{"compound": "6-layer WSe2 with AbA CaC AbA CaC AbA BcB stacking", "system": "sites lettered from the bottom, anions in capitals", "method": "DFT (LDA)", "remark": "not checked against measurements; the LDA lacks long-range dispersion", "per-interface interlayer cohesive energy [meV/Å^2]": 12.43}
{"compound": "interstitial B at the metastable form of the coincidence interface of Si-terminated NiSi2(111) with N-terminated TiN(111)", "system": "one solute atom per 0.88 nm², matched at 7:12 surface cells, rotated by 10.9°, TiN strained by -2.8% and -2.8%", "method": "DFT-r2SCAN", "remark": "not checked against measurements; an idealized interface, with no sites tried inside the TiN; the clean interface may be only metastable", "E_seg at the most stable site, relative to a bulk NiSi2 interstitial site (negative = bound) [eV]": -3.64}
{"compound": "a-InGaZnO (In:Ga:Zn = 2:1:1)", "system": "O atom (of those within 4 Å) whose 1s level changes most at interstitial H (charge -1)", "method": "HSE06 ΔSCF on r2SCAN geometries", "remark": "not checked against measurements; a learned potential made the glass; without the cell's charged background, about 0.2 eV higher per unit of positive charge; some sites aren't minima in HSE06; some sites include a lasting rearrangement of the glass; most sites probably have a lower form", "avg. ΔBE(O 1s) (32 sites, vs. mean O BE of the defect-free film) [eV]": -0.41, "O 1s core-level binding energy shift relative to the O average in the defect-free film (minimum over 32 sites) [eV]": -1.01, "O 1s BE shift vs. the defect-free film's O mean (highest of 32 sites) [eV]": 0.54, "site-averaged oxygen 1s core-electron binding energy shift (ΔCEBE) for the 6 sites bonded to 2 indium and 1 zinc atoms, relative to the oxygen mean in the defect-free film [eV]": -0.76}
{"compound": "reaction intermediate of Si-N bond cleavage by OH⁻ ions in water for Si(OH)3-NHSiF3, a molecular cluster model of silicon nitride", "system": "3 further explicit waters, etchant at 1 mol/L, associative path; at this point: adduct", "method": "ωB97M-V/SMD//B3LYP-D4", "Si-N WBO (bond to leaving group)": 0.56, "partial charge on the central Si from IAO population analysis [e]": 1.83, "IAO partial charge of the leaving nitrogen atom [e]": -1.22}
{"compound": "wurtzite aluminum nitride", "system": "(Hf(Al)–Li(Al)) defect complex, in its lowest form at each charge", "method": "DFT-HSE06", "remark": "not checked against measurements", "(-/0) defect level above the top of the valence band [eV]": 1.27, "pressure coefficient of ε(0/-1) − E_V [meV/GPa]": -5, "pressure coefficient of E_C − ε(0/-1) [meV/GPa]": 48}
{"compound": "the reaction CNC(CH3)NC* + O* → CNC(CH2)NC* + OH* on Ni(111)", "method": "RPBE//rev-vdW-DF2", "activation energy relative to the separately adsorbed reactants [eV]": 1.68}
{"compound": "amorphous HfO2 (6.7 OH per nm²) after substitution of F for OH at 6.7 per nm²", "system": "recoil ejection of HfF from the surface, kick along the outward normal to the group HfF as a whole, which has 2 Hf-O and 3 Hf-F bonds to the surface and whose Hf lies 1.90 Å below the highest atom, 1.19 nm² cell at 0 K", "method": "RPBE on r2SCAN geometries", "remark": "not checked against measurements; a learned potential made the glass", "energy required to fully detach neutral HfF without re-optimisation of either fragment [eV]": 17.78}
{"compound": "reaction Mo(C6H6)2* → Mo(cyclo[CCHCHCHCHCH])(C6H6)* + H* on Si-terminated tetragonal MoSi2(112) precovered with 19.4 Mo per nm²", "system": "1.65 nm² cell", "method": "harmonic transition-state theory on RPBE//rev-vdW-DF2", "remark": "the barrier may be far too high, as the path may not begin at the reactant's lowest pose; the surface itself rearranges; may be too fast, as any rise to the separated fragments isn't counted", "log10 of the fraction of gas-phase collisions with the surface that lead to reaction at 300 °C": 0.0}
{"compound": "CH3CH2OH* → CH3CHOH* + H* on Mo(110) precovered with 2.9 (CH3)3CN/nm²", "system": "1.75 nm² cell", "method": "harmonic transition-state theory on RPBE//rev-vdW-DF2", "remark": "any barrier to entering the layer is left out", "log10 of the reactive sticking probability at 300 °C, assuming no blocking by the layer": -18.1}
{"compound": "wet-etch step in which HF in water breaks the Si-O bond of the SiO2 cluster model Si(OH)3-OSi(OH)3", "system": "1 further explicit water, etchant at 1 mol/L, associative path", "method": "r2SCAN-D4/SMD//B3LYP-D4", "remark": "this method missed its lab check; in ωB97M-V/SMD it lies below a neighboring minimum, so is no barrier from that side", "ΔG(isolated reactants → Si–O cleavage TS4) at 25 °C [kJ/mol]": 30.5}
{"compound": "aqueous-phase [Cr(C3H2O4)2(H2O)2]−", "system": "octahedral, quartet, ligand bound by 4 carboxyl O; ligand, in any protonation state: malonate", "method": "ωB97M-V/SMD//B3LYP-D4 with 12 explicit outer waters", "total IAO charge on the outer water molecules [e]": -0.10}
{"compound": "pre-reaction complex for MoOCl4 + SiH3OSiOSiH3 → MoO(SiCl(OSiH3)2)Cl3 in the gas phase", "system": "singlet; second reactant: a molecular model of a twofold Si, which is a silylene; surface modeled: silica", "method": "ωB97X-D3(BJ)", "scissile Mo–Cl bond distance [Å]": 2.31, "MBO of the Mo–Cl bond that breaks in the reaction": 1.05, "r(Mo–Si) for the bond made in the reaction [Å]": 2.83, "Mo–Si Mayer BO (bond made in the reaction)": 0.52, "r(Si–Cl) for the bond made in the reaction [Å]": 3.26, "Si–Cl Mayer BO (bond made in the reaction)": 0.00}
{"compound": "Pca2₁ HfO2 with 12.5% Al on cation sites, compensated by vacancies on 3.12% of O sites", "system": "clamped to the polar phase's (001) plane at +2% biaxial strain, in its own lowest orientation, one quasi-random Hf28Al4O62 cell", "method": "r2SCAN+rVV10", "remark": "the best-oriented polar phase is strongly distorted", "V per cation [Å³]": 33.47, "(σ_xx + σ_yy)/2 with z along the plane normal, tensile positive [GPa]": 3.1}
{"compound": "a-In-Ga-O (cation ratio In:Ga = 3:1)", "system": "In atom (bonded to 6 O at 2.10 to 2.36 Å) (the 2nd highest in coupling of 3 such), defect-free, quenched sample 8", "method": "HSE06 on r2SCAN geometries", "remark": "such values missed their lab check, which had only other elements; a learned potential made the glass", "nuclear quadrupole interaction constant C_Q(¹¹⁵In) [MHz]": -189}
{"compound": "Li1 Rh3", "space_group": "Imm2", "system": "(111) top surface, current along [10-1], single crystal with fully diffuse surfaces", "method": "r2SCAN + a Boltzmann size-effect model", "remark": "not checked against measurements; its bulk resistivity comes from a calculation that missed its lab check", "resistivity of a 5 nm wide square wire at 295 K [μΩ·cm]": 21.1, "resistivity of a 10 nm wide square wire at 295 K [μΩ·cm]": 16.2, "resistivity of a 20 nm wide square wire at 295 K [μΩ·cm]": 13.6}
{"compound": "a-In-Zn-O (cation ratio In:Zn = 5:1)", "system": "O atom (bonded to 4 In; 1.77 Å from the defect) at interstitial H (charge -1; as a hydroxyl; nearest metals Zn at 2.5 Å, In at 2.6 Å, In at 2.6 Å, In at 2.7 Å and In at 3.1 Å)", "method": "DFT-r2SCAN", "remark": "such values missed their lab check; a learned potential made the glass; it may ionize in a larger cell; metals trap two of the electrons, and in HSE06 such forms are almost never as stable as charge +1; includes a lasting rearrangement of the glass", "¹⁷O quadrupolar coupling constant C_Q [MHz]": -2.82, "asymmetry η_Q of the quadrupole coupling tensor": 0.45}
{"compound": "diniobium nitride", "space_group": "P-31m", "system": "beryllium diffusion by exchange with a vacancy, on Nb's site, paired with a vacancy of Nb", "method": "DFT-r2SCAN", "remark": "not checked against measurements; activation energies built on it missed their lab check", "barrier to migration parallel to the (001) plane [eV]": 2.65, "E_m (3D), upper bound [eV]": 3.20, "highest saddle-point energy for solute jumps, relative to the most stable solute–vacancy pair [eV]": 2.65}
{"compound": "fluorinated (010)-oriented beta-phase Ga2O3, fluorine areal density 11.6×10¹⁴ cm⁻²", "system": "ligand transfer F* + SiCl4 → Cl* + SiFCl3, which hands Cl to a top Ga atom (originally bonded to 3 F and 2 O), 1.37 nm² cell", "method": "RPBE//r2SCAN+rVV10", "remark": "not checked against measurements; the surface is metastable, as it has a lower form", "ΔE of the deepest bound state found vs. the separated reactants [eV]": -0.29}
{"compound": "Ga dangling-bond centre with two As and one O neighbours near the interface of Al2O3 and cation-terminated In0.5Ga0.5As(001)", "system": "0.5 Å into the In0.5Ga0.5As from interface 2, the lower cation-terminated (001) face of In0.5Ga0.5As against Al2O3, total charge 0, reaction: Ga-H + NH3 → Ga-NH2 + H2", "method": "DFT-r2SCAN", "remark": "one path at one site in one model; not checked against measurements", "forward barrier height [eV]": 1.43, "reverse activation energy [eV]": 1.21, "ΔE = E_final − E_initial [eV]": 0.22}
{"compound": "CH3N(C)CHCHO adsorbed on Co(0001)", "method": "r2SCAN+rVV10//rev-vdW-DF2", "remark": "the same calculation in rev-vdW-DF2 missed its lab check", "formation energy w.r.t. CH4(g) + NH3(g) + H2O(g) + H2(g) [eV]": 5.51}
{"compound": "gaseous BH2(SiMe3)", "system": "name: (trimethylsilyl)borane", "method": "binary-encounter-Bethe (BEB) theory on G0W0 levels//ωB97X-D3(BJ)", "remark": "not checked against measurements", "Maxwellian electron-impact ionization rate coefficient at T_e = 2 eV [m³/s]": 3.5e-16, "Maxwellian electron-impact ionization rate coefficient at T_e = 3 eV [m³/s]": 3.2e-15, "Maxwellian electron-impact ionization rate coefficient at T_e = 5 eV [m³/s]": 2.2e-14, "Maxwellian electron-impact ionization rate coefficient at T_e = 10 eV [m³/s]": 1.2e-13}
{"compound": "Ru(0001) surface with a 1/4 ML p(2×2) oxygen adlayer in hcp hollow sites", "system": "C atom (in C4H11NSi; bonded to 2 H, N and C; one of 2 alike) of reacted SiH3(NEt2) (split into C4H11NSi (on O and Ru) and 2 × H (on Ru)), coverage 0.99 per nm²", "method": "PBEsol ΔSCF on r2SCAN+rVV10 geometries", "remark": "its lab check passed, but had no case like this; other products may be lower", "C 1s core-level binding energy relative to E_F (calibrated against one experimental peak) [eV]": 285.30}
{"compound": "gaseous SbMe2Ph", "system": "name: dimethyl(phenyl)antimony", "method": "ωB97M-V//ωB97X-D3(BJ)", "Sb 5p weight in the hole orbital created by vertical ionization [%]": 59, "C 2p weight in the hole orbital created by vertical ionization [%]": 17, "Sb 5s weight in the hole orbital created by vertical ionization [%]": 15, "H 1s weight in the hole orbital created by vertical ionization [%]": 5, "RMS radius of the orbital vacated by vertical ionization [Å]": 1.9}
{"compound": "a-InGaZnO (In:Ga:Zn = 3:2:1)", "system": "O atom (bonded to 2 Ga and 1 Zn; 3.20 Å from the defect) at interstitial H (charge -1; as a hydroxyl; nearest metals Ga at 2.3 Å, Ga at 2.6 Å, Zn at 2.6 Å, Ga at 2.7 Å and In at 2.9 Å)", "method": "DFT-r2SCAN", "remark": "such values missed their lab check; a learned potential made the glass; it may ionize in a larger cell; metals trap two of the electrons, and in HSE06 such forms are almost never as stable as charge +1", "¹⁷O quadrupolar coupling constant C_Q [MHz]": 4.96, "asymmetry η_Q of the quadrupole coupling tensor": 0.21}